Within GGA-PBEsol, a single Cu atom adsorbed on the Au(111) surface at a biaxial tensile strain of 1.5% (remark: the same calculation in r2SCAN+rVV10 missed its lab check on metal adatoms) is found to have an atomic adsorption energy with respect to the isolated atom (negative means binding) of -3.093 eV.